Al$_4$Cu$_2$Ti$_3$ in C2/m, No. 12, (001) face, 20.3 Å film
functional: r²SCAN
density of states within about 0.2 eV of the Fermi level: 0.549 states/eV per atom

Pt2AgZn2, (100) film, about 7 Å thick (on the ordered crystal's own axes), with Rh for the outermost Pt
functional: LDA
density of states within about 0.2 eV of the Fermi level: 0.799 states/eV per atom